1. monoclinic Zr6CN4O (space group C2), +3% biaxial strain in (001), no Poisson relaxation: r2SCAN meta-GGA electronic density of states near the Fermi level (within about 0.4 eV) 0.304 states/eV per atom, E(ε) − E(0) 36.51 meV/atom, mean in-plane normal stress in the tension-positive convention 14.87 GPa
2. tetragonal RuIr5Ta2Ge4 (space group I4/mmm), +2.4% (001) biaxial strain: DFT-LDA electronic density of states near the Fermi level (within about 0.4 eV) 0.630 states/eV per atom
3. monoclinic Sn3In8 (space group C2/m): GGA-PBEsol (remark: doubtful: the k-mesh, or the interpolation on it, may be too coarse) electronic density of states near the Fermi level (within about 0.4 eV) 0.422 states/eV per atom
4. RuCu3Al8 (space group C222), +1.2% biaxial strain in the (010) plane: r2SCAN meta-GGA electronic density of states near the Fermi level (within about 0.4 eV) 0.382 states/eV per atom, mean in-plane normal stress in the tension-positive convention 1.803 GPa
5. Ni4Cu5Sn3 (space group P3m1): r2SCAN meta-GGA electronic density of states near the Fermi level (within about 0.4 eV) 0.445 states/eV per atom
6. Cu6SnO8 (space group Fm-3m): r2SCAN meta-GGA electronic density of states near the Fermi level (within about 0.4 eV) 0.433 states/eV per atom
7. monoclinic AlWO4 (space group Cm): GGA-PBEsol electronic density of states near the Fermi level (within about 0.4 eV) 0.195 states/eV per atom, relative energy vs. C2/m ordering 131.8 meV/atom
8. triclinic C8H6N2O2Te4 (space group P-1): GGA-PBEsol electronic density of states near the Fermi level (within about 0.4 eV) 0.097 states/eV per atom
9. triclinic ordered Hf0.5Ti0.5NbSeTe3 (space group P1): rVV10 electronic density of states near the Fermi level (within about 0.4 eV) 0.620 states/eV per atom
10. triclinic SnCdPb2Te4 (space group P-1): DFT-LDA (remark: doubtful) electronic density of states near the Fermi level (within about 0.4 eV) 0.198 states/eV per atom
11. orthorhombic RuInO3 (space group Pnma), keeping the YRuO3 lattice: GGA-PBEsol electronic density of states near the Fermi level (within about 0.4 eV) 0.585 states/eV per atom, spin polarization P close to the Fermi level -34.13 %, maximum spin magnetic moment on a single atom 0.778 μB
12. Hf5Sb4 (space group P63/mcm): GGA-PBEsol electronic density of states near the Fermi level (within about 0.4 eV) 0.555 states/eV per atom, shear modulus (VRH average) 53.92 GPa, Young's modulus (Voigt–Reuss–Hill average) 140.9 GPa, elastic stiffness constant C11 194.9 GPa, elastic stiffness constant C12 102.4 GPa, elastic stiffness constant C13 68.54 GPa